DFT results

At the DFT (PBEsol) level, cubic CsPbI3 shows a hole mass (harmonic mean over directions) of 0.115 m_e.
At the DFT (PBEsol) level, delafossite AgGaO2 (R-3m) (+1.6% uniaxial strain along [0001], other dimensions held) (remark: doubtful) shows a hole mass (harmonic mean over directions) of 0.669 m_e.
At the DFT-LDA level, Hf2PdS6 (P-1) (remark: doubtful) shows a hole mass (harmonic mean over directions) of 1.002 m_e.
At the mTASK level, ZnTlN3O6 (R3) (on the lattice of CdTlN3O6) (remark: doubtful) shows a hole mass (harmonic mean over directions) of 1.679 m_e.
According to rVV10, C6H3F3 (C2/c) (at 4.5 GPa) (remark: doubtful) has a hole mass (harmonic mean over directions) of 4.676 m_e.
At the r2SCAN meta-GGA level, KTaO3 (Pm-3m) (+1% biaxial strain in the (110) plane) (remark: doubtful) shows a hole mass (harmonic mean over directions) of 1.488 m_e.
According to HSE06 hybrid DFT, Cs2Ba2AsSb (P4mm) (remark: doubtful) has a hole mass (harmonic mean over directions) of 0.910 m_e.
According to r²SCAN+D3(BJ), Ca3Bi3As2PS3 (Cm) has a hole mass (harmonic mean over directions) of 0.514 m_e.